DFT results

ωB97M-V//ωB97X-D3(BJ) gives the gas-phase dissociation WOCl4(SMe2)⁻ → WOCl3(SMe2)⁻ + Cl (remark: not checked against measurements; far from the other functionals) a dissociation energy (T = 0 K) of 3.84 eV.

ωB97M-V//ωB97X-D3(BJ) predicts that the gas-phase dissociation BCl(OH2)⁻ → B(OH2)⁻ (as loosely held pieces) + Cl (remark: not checked against measurements; the ion is at best metastable) has a dissociation energy (T = 0 K) of -0.25 eV.

ωB97M-V//ωB97X-D3(BJ) predicts that the gas-phase dissociation Ir(EtCp)(cod)⁻ → Ir(EtCp)⁻ + cod (cod: 1,5-cyclooctadiene) (remark: not checked against measurements; the ion is at best metastable) has a dissociation energy (T = 0 K) of 3.34 eV.

ωB97M-V//ωB97X-D3(BJ) gives Br loss from MoBr(CO)₂⁺ to give Mo(CO)₂⁺ in the gas phase (remark: not checked against measurements; a ground state's spin is unsure) a dissociation energy (T = 0 K) of 2.67 eV.

ωB97M-V//ωB97X-D3(BJ) gives gas-phase cleavage of Si₂H₃⁺ into SiH₂ and SiH with charge retention on SiH (parent molecule: disilenyl radical) (remark: not checked against measurements) a dissociation energy (T = 0 K) of 2.74 eV.

ωB97M-V//ωB97X-D3(BJ) predicts that O loss from MoOCl(OH)⁺ to give MoCl(OH)⁺ in the gas phase (remark: not checked against measurements) has a dissociation energy (T = 0 K) of 5.76 eV.

ωB97M-V//ωB97X-D3(BJ) gives the gas-phase dissociation Ta(NtBu)H⁺ → Ta(NtBu) + H⁺ (remark: not checked against measurements) a dissociation energy (T = 0 K) of 9.36 eV.

ωB97M-V//ωB97X-D3(BJ) gives the gas-phase dissociation YH(OMe)2⁺ (rearranged) → Y(OMe)2 + H⁺ (remark: not checked against measurements) a dissociation energy (T = 0 K) of 9.08 eV.

ωB97M-V//ωB97X-D3(BJ) predicts that the gas-phase dissociation LuMe2⁺ → LuMe⁺ + CH3 (remark: not checked against measurements) has a dissociation energy (T = 0 K) of 2.74 eV.

ωB97M-V//ωB97X-D3(BJ) predicts that the gas-phase dissociation HfCpH⁺ → HfCp + H⁺ (remark: not checked against measurements) has a dissociation energy (T = 0 K) of 10.32 eV.

ωB97M-V//ωB97X-D3(BJ) predicts that the gas-phase dissociation PdCp(allyl)⁺ → PdCp + allyl⁺ (remark: not checked against measurements; far from the other functionals; a structure keeps a stray imaginary mode) has a dissociation energy (T = 0 K) of 3.89 eV.

ωB97M-V//ωB97X-D3(BJ) predicts that the gas-phase dissociation BCl(OiPr)⁻ (in loosely held pieces) → BCl⁻ + OiPr (remark: not checked against measurements) has a dissociation energy (T = 0 K) of 5.55 eV.

ωB97M-V//ωB97X-D3(BJ) gives the gas-phase dissociation Al(nPr)Cl2⁺ → AlCl2 + nPr⁺ (rearranged) (remark: not checked against measurements) a dissociation energy (T = 0 K) of 1.20 eV.

ωB97M-V//ωB97X-D3(BJ) gives the gas-phase dissociation SiH3(OMe)⁺ → SiH3 + OCH3⁺ (rearranged) (remark: not checked against measurements) a dissociation energy (T = 0 K) of 1.77 eV.

ωB97M-V//ωB97X-D3(BJ) gives the gas-phase dissociation P(OMe)2⁻ → P(OMe)⁻ + OCH3 (remark: not checked against measurements) a dissociation energy (T = 0 K) of 3.51 eV.

ωB97M-V//ωB97X-D3(BJ) gives the gas-phase dissociation IrCp(C2H4)⁺ → Ir(C2H4)⁺ + Cp (remark: not checked against measurements) a dissociation energy (T = 0 K) of 4.49 eV.